{"formula": "radium telluride", "sg": "Fm-3m", "xc": "HSEsol+SOC", "isotropic shear modulus μ (Hill approximation) [GPa]": 16.68, "VRH-averaged elastic modulus E [GPa]": 42.43, "stiffness matrix element C11 [GPa]": 74.25, "stiffness matrix element C12 [GPa]": 9.40, "stiffness matrix element C44 [GPa]": 10.32, "Poisson's ratio (Voigt–Reuss–Hill average)": 0.272}
{"formula": "InAl4GaSe5S", "sg": "Cm", "xc": "PET-OMAD-S+D3(BJ) (machine-learned potential)", "isotropic shear modulus μ (Hill approximation) [GPa]": 20.18, "VRH-averaged elastic modulus E [GPa]": 51.32, "frequency of the highest optical mode at Γ in the computed cell [cm^-1]": 449.8, "enthalpy of mixing ΔH_mix from the Cm end members InGa5Se5S and InAl5Se5S [meV/atom]": -8.552, "Poisson's ratio (Voigt–Reuss–Hill average)": 0.271}
{"formula": "Ru5Pt", "sg": "P-6m2", "xc": "PET-OMAD-S (machine-learned potential)", "isotropic shear modulus μ (Hill approximation) [GPa]": 155.9, "VRH-averaged elastic modulus E [GPa]": 400.3, "stiffness matrix element C11 [GPa]": 546.3, "stiffness matrix element C12 [GPa]": 186.6, "stiffness matrix element C13 [GPa]": 187.2, "stiffness matrix element C33 [GPa]": 559.9}
{"formula": "Fe3InSn2", "sg": "Cmmm", "xc": "PET-OMat-S (machine-learned potential)", "remark": "not the ground state", "isotropic shear modulus μ (Hill approximation) [GPa]": 55.11, "VRH-averaged elastic modulus E [GPa]": 138.2, "stiffness matrix element C11 [GPa]": 174.9, "stiffness matrix element C12 [GPa]": 76.25, "stiffness matrix element C13 [GPa]": 36.04, "stiffness matrix element C33 [GPa]": 196.5}